| crystal | symmetry | case | functional | result |
|---|---|---|---|---|
| V5S8 | C2/m | Lu substituting for V (site 3 of 3), 1 in 10 | HSE06 | D(E) averaged from about 0.4 eV below to about 0.4 eV above EF 0.022 states/eV per atom; spin polarization ratio near the Fermi energy 96.88 %; net spin magnetic moment per cell 16 Bohr magnetons; highest spin magnetic moment among all atomic sites 1.951 Bohr magnetons |
| ScOsGe | P-62m | As substituting for Ge (next to 6 Os and 3 Sc), 1 in 9 | HSE06 | D(E) averaged from about 0.4 eV below to about 0.4 eV above EF 0.210 states/eV per atom |
| BaCuBi | P-6m2 | neutral Bi-on-Cu antisite, 24-atom cell | HSE06 | D(E) averaged from about 0.4 eV below to about 0.4 eV above EF 0.216 states/eV per atom |
| monoclinic PtPd5 | C2/m, No. 12 | neutral hydrogen at an interstitial site (H_{i}), 36 atoms per supercell | BEEF-vdW | D(E) averaged from about 0.4 eV below to about 0.4 eV above EF 1.677 states/eV per atom |
| CuAl2-type Fe2B | - | substitutional antimony on the iron site (Sb_{Fe}), 1 of 16 replaced | GGA-PBEsol | D(E) averaged from about 0.4 eV below to about 0.4 eV above EF 0.839 states/eV per atom; spin polarization ratio near the Fermi energy -15.00 %; net spin magnetic moment per cell 23.93 Bohr magnetons; highest spin magnetic moment among all atomic sites 1.930 Bohr magnetons |
| Ba2Mg3Zn | R-3m | neutral O interstitial, 24-atom cell | GGA-PBEsol | D(E) averaged from about 0.4 eV below to about 0.4 eV above EF 0.806 states/eV per atom |
| rhombohedral TaNb3W3Mo | R3m, No. 160 | - | r²SCAN+SOC | D(E) averaged from about 0.4 eV below to about 0.4 eV above EF 0.727 states/eV per atom |
| orthorhombic GeSnC3 | Imm2, No. 44 | - | MVS | D(E) averaged from about 0.4 eV below to about 0.4 eV above EF 0.117 states/eV per atom |